Calculated properties

compound, system, method, remark, result
"Ru(0001), with a quarter layer of O in hcp hollows (2×2)", "C atom (bonded to 3 H and C) of intact adsorbed acetic acid, coverage 0.99 per nm²", PBEsol ΔSCF on r²SCAN+rVV10 geometries, not checked against measurements; the hole is probably overscreened in this small cell, "C 1s core-electron binding energy shift (ΔCEBE) from C attached to 3 H and another C in an isolated AcOH molecule, with the adsorbate-free slab's work function added -0.66 eV"
"bare CoSi2(111), ending in a Si-Co-Si trilayer", "C atom (bonded to 3 H and C; one of 2 alike) of intact adsorbed iPrOH, coverage 0.91 per nm²", PBEsol ΔSCF on r²SCAN+rVV10 geometries, not checked against measurements; the hole is probably overscreened in this small cell, "core-level C 1s binding-energy shift (relative to C bonded to 3 H and C in gaseous iPrOH, after adding the adsorbate-free surface's work function) 0.09 eV"
"dried amorphous SiO2, with strained, exposed Si and 1.4 free OH per nm²", "C atom (bonded to 2 C and N) of intact adsorbed aniline, coverage 0.69 per nm²", PBEsol ΔSCF on r²SCAN+rVV10 geometries, "not checked against measurements; one small patch, and a learned potential made the glass; the surface is metastable, as it has a lower form", C 1s XPS chemical shift with respect to aniline in the gas phase (C bonded to N and 2 C) 0.74 eV
diamond (carbon), "complex of hydrogen at an interstitial site and a boron substitutional (H_i–B_C), charge 0, atom: C with 1 B at 1.53 Å and 3 C at 1.53 Å, 1.5 Å from the defect", r²SCAN ΔSCF, such values missed their lab check, C 1s core-level shift (CLS) referenced to the ideal bulk crystal -0.97 eV; initial-state C 1s binding-energy shift with respect to the pristine crystal -1.07 eV; core-hole screening component of the carbon 1s XPS chemical shift vs. the defect-free crystal 0.10 eV
hydroxylated (-111) face of monoclinic-phase ZrO2 bearing 4.5 bridging OH groups per square nanometer, "C atom (in C5H7O2; bonded to O and 2 C; one of 2 alike) of reacted acetylacetone (enol) (split into C5H7O2 (on Zr) and H (on O)), at a coverage of 0.75/nm²", HSE06 ΔSCF on r²SCAN+rVV10 geometries, "not checked against measurements; other products may be lower; less sure, as electrons probably drifted into a level that the hole pulls down", "C 1s photoelectron peak shift on the binding-energy scale, measured from C bonded to O and 2 C in Hacac vapour with heavy neighbours 1.25, 1.43 and 1.50 Å away -1.13 eV"
bare RuAl(110), "C atom (bonded to 3 H and O; C-O 1.42 Å; one of 3 alike) of intact adsorbed Ti(OMe)4, coverage 1.00 per nm²", PBEsol ΔSCF on r²SCAN+rVV10 geometries, not checked against measurements, "core-level C 1s binding-energy shift (relative to C bonded to 3 H and O in gaseous Ti(OMe)4, after adding the adsorbate-free surface's work function) -1.30 eV"
"bare, unpassivated (0001) surface of the α polymorph of Al2O3", "C atom (bonded to 3 H and C; one of 2 alike) of intact adsorbed GaEt3, at a coverage of 0.73/nm²", HSE06 ΔSCF on r²SCAN+rVV10 geometries, "not checked against measurements; at best metastable, as a reacted form is lower", ΔE_B(C 1s) relative to C bound to 3 H and C in the free Ga(C2H5)3 molecule -0.59 eV
Mo(110) with one threefold-site O atom per two top-layer Mo atoms (2×1 periodicity), "C atom (bonded to H and 2 C, and to 2 Mo of the surface) of intact adsorbed (benzene)(1,3-cyclohexadiene)ruthenium, at a coverage of 0.89/nm²", r²SCAN ΔSCF on r²SCAN+rVV10 geometries, "not checked against measurements; partly dissociated, with a bond stretched by over 18%; at best metastable, as a reacted form is lower", "core-level C 1s binding-energy shift (relative to C bonded to H, 2 C and Ru in gaseous Ru(C6H6)(chd), 1.42, 1.42 and 2.21 Å from its heavy neighbours, after adding the adsorbate-free surface's work function) -1.22 eV; initial-state part of the C 1s shift (relative to C bonded to H, 2 C and Ru in gaseous Ru(C6H6)(chd), 1.42, 1.42 and 2.21 Å from its heavy neighbours, after adding the adsorbate-free surface's work function) 1.10 eV; final-state (screening) part of the C 1s shift (relative to C bonded to H, 2 C and Ru in gaseous Ru(C6H6)(chd), 1.42, 1.42 and 2.21 Å from its heavy neighbours, after adding the adsorbate-free surface's work function) -2.32 eV"
H–Si(100)(2×1) with one Si–H bond per dimer atom, "C atom (in C7H10Ru; bonded to 3 H and C) of the adsorbed product of the step Si-H* + Ru(EtCp)(dmpd) → Si-Ru(EtCp)* + Hdmpd (dmpd = 2,4-dimethylpentadienyl), at a coverage of 0.85/nm²", HSE06 ΔSCF on r²SCAN+rVV10 geometries, not checked against measurements; the product may have lower forms, "core-level C 1s binding-energy shift (relative to C bonded to 3 H and C in gaseous Ru(EtCp)(dmpd), 1.52 Å from its heavy neighbour) -0.52 eV"
SiO2 on 4H-SiC(11-20), added C atom (bonded to 1 C at 1.47 Å and 3 Si at 1.70 to 2.06 Å; 6.5 Å into the 4H-SiC from the interface) at interstitial C (charge -2; 6.5 Å into the 4H-SiC from the interface) in a stack, HSE06 ΔSCF, atoms' shifts narrowly missed their lab check; one small model of the interface, ΔE_B(C 1s) relative to the mean E_B inside the 4H-SiC without the defect -2.76 eV
a-HfO2 with OH coverage of 6.7 nm⁻², "C atom (in C8H25N4Sn; bonded to 3 H and N; one of 8 alike) of reacted Sn(NMe2)4 (turned into C8H25N4Sn (with H from the slab, on Hf and O)), at a coverage of 0.84/nm²", r²SCAN ΔSCF on r²SCAN+rVV10 geometries, "not checked against measurements; one small patch, and a learned potential made the glass; other products may be lower", "ΔBE(C 1s) relative to C bound to 3 H and N in TDMASn vapor -0.58 eV; C 1s core-level shift in the initial-state approximation, referenced to C bonded to 3 H and N in gaseous tetrakis(dimethylamino)tin 0.25 eV; final-state (screening) part of the C 1s shift (relative to C bonded to 3 H and N in gaseous Sn(NMe2)4) -0.83 eV"
bare Pnma-NiSi(010) (shortest cell edge along b), "C atom (bonded to 2 F, and to 2 Si of the surface) of intact adsorbed CF2, at a coverage of 0.89/nm²", RPBE ΔSCF on r²SCAN+rVV10 geometries, "not checked against measurements; the thin slab distorts; the surface is metastable, as it has a lower form; at best metastable, as a reacted form is lower; a bond of the surface opens", "ΔE_B(C 1s) relative to C bound to 2 F in CF2(g), with the adsorbate-free work function φ added to the Fermi-referenced E_B -6.46 eV"
clean TiN(100), "C atom (bonded to 2 H and 2 C; one of 2 alike) of intact adsorbed BuNH2, at a coverage of 0.86/nm²", PBEsol ΔSCF on r²SCAN+rVV10 geometries, not checked against measurements; the hole is probably overscreened in this small cell, "core-level C 1s binding-energy shift (relative to C bonded to 2 H and 2 C in gaseous BuNH2, 1.52 and 1.52 Å from its heavy neighbours, after adding the adsorbate-free surface's work function) -1.35 eV"
clean (111) surface of iridium, "C atom (bonded to O and Co, and to Ir of the surface) of intact adsorbed CoCp(CO)2, at a coverage of 0.98/nm²", PBEsol ΔSCF on r²SCAN+rVV10 geometries, "not checked against measurements; partly dissociated, with a bond stretched by over 18%; at best metastable, as a reacted form is lower", "C 1s core-level shift relative to C bonded to O and Co in gas-phase CoCp(CO)2, after adding the work function of the adsorbate-free surface -1.30 eV"
AlN(10-10) with one NH2 on each surface Al atom and one H on each surface N atom, "C atom (in C3H9Si; bonded to 3 H and Si; one of 3 alike) of the adsorbed product of the step N-H* + SiMe3(NMe2) → N-SiMe3* + HNMe2, at a coverage of 1.08/nm²", r²SCAN ΔSCF on r²SCAN+rVV10 geometries, not checked against measurements; the product may have lower forms, "C 1s binding energy shift vs. C bound to 3 H and Si in gas-phase DMATMS -1.36 eV; initial-state contribution to ΔE_B(C 1s), referenced to the C site with one Si and 3 H neighbors in (CH3)3SiN(CH3)2(g) -0.28 eV; C 1s binding energy shift due to final-state screening (reference: carbon attached to 3 H and one Si in an isolated SiMe3(NMe2) molecule) -1.08 eV"
bare amorphous InGaZnO4, "C atom (bonded to 3 H and C; one of 2 alike) of intact adsorbed ZnEt2, coverage 0.86 per nm²", r²SCAN ΔSCF on r²SCAN+rVV10 geometries, "not checked against measurements; one small patch, and a learned potential made the glass; at best metastable, as a reacted form is lower", core-level C 1s binding-energy shift (relative to C bonded to 3 H and C in gaseous ZnEt2) -0.22 eV; initial-state part of the C 1s shift (relative to C bonded to 3 H and C in gaseous ZnEt2) 1.10 eV; final-state (screening) part of the C 1s shift (relative to C bonded to 3 H and C in gaseous ZnEt2) -1.32 eV
clean (111) surface of copper, "C atom (in C6H15InN; bonded to 2 H, C and In) of reacted (3-dimethylaminopropyl)dimethylindium (split into C6H15InN (on Cu) and CH3 (on Cu)), at a coverage of 1.14/nm²", RPBE ΔSCF on r²SCAN+rVV10 geometries, not checked against measurements; other products may be lower, "core-level C 1s binding-energy shift (relative to C bonded to 2 H, C and In in gaseous InMe2(dmp), after adding the adsorbate-free surface's work function) -0.51 eV"
β-Si3N4 (0001) facet functionalized with NH2 at 6.0/nm² and NH at 6.0/nm², "C atom (in C2H7GaN; bonded to 2 H, C and Ga) of the adsorbed product of the step N-GaEt2* + NH3 → N-GaEt(NH2)* + C2H6 (earlier: GaEt3 binds at N-H and loses Et as C2H6), at a coverage of 0.67/nm²", r²SCAN ΔSCF on r²SCAN+rVV10 geometries, not checked against measurements; the product may have lower forms, "core-level C 1s binding-energy shift (relative to C bonded to 2 H, C and Ga in gaseous GaEt3) -1.54 eV; initial-state part of the C 1s shift (relative to C bonded to 2 H, C and Ga in gaseous GaEt3) -0.56 eV; final-state (screening) part of the C 1s shift (relative to C bonded to 2 H, C and Ga in gaseous GaEt3) -0.98 eV"
clean (110) surface of tungsten, "C atom (bonded to 3 H and C) of intact adsorbed BuOH, at a coverage of 0.88/nm²", r²SCAN ΔSCF on r²SCAN+rVV10 geometries, not checked against measurements; the hole is probably overscreened in this small cell, "core-level C 1s binding-energy shift (relative to C bonded to 3 H and C in gaseous BuOH, after adding the adsorbate-free surface's work function) -0.73 eV; final-state (screening) part of the C 1s shift (relative to C bonded to 3 H and C in gaseous BuOH, after adding the adsorbate-free surface's work function) -1.95 eV"
bare NiAl(110), "C atom (in C4F4; bonded to F and 2 C) of reacted hexafluorobutadiene (split into 2 × F (on Al) and C4F4 (on Al and Ni)), coverage 1.08 per nm²", PBEsol ΔSCF on r²SCAN+rVV10 geometries, not checked against measurements; other products may be lower, "core-level C 1s binding-energy shift (relative to C bonded to 2 C and F in gaseous C4F6, after adding the adsorbate-free surface's work function) -3.16 eV"
bare C54-TiSi2(001), "C atom (in C2H6NSn; bonded to 3 H and N, and to Ti of the surface) of reacted Sn(NMe2)4 (split into C2H6NSn (on Si and Ti), 2 × C2H6N (on Ti) and C2H6N (on Si)), coverage 0.64 per nm²", RPBE ΔSCF on r²SCAN+rVV10 geometries, "not checked against measurements; the thin slab distorts; the surface is metastable, as it has a lower form; other products may be lower", C 1s binding energy shift with respect to C bound to 3 H and one N in gas-phase TDMASn after adding the work function of the adsorbate-free surface -1.51 eV